1. tetragonal Mg2CdSb2 (space group P42/nmc): HSE06 calculated E_gap 1.36 eV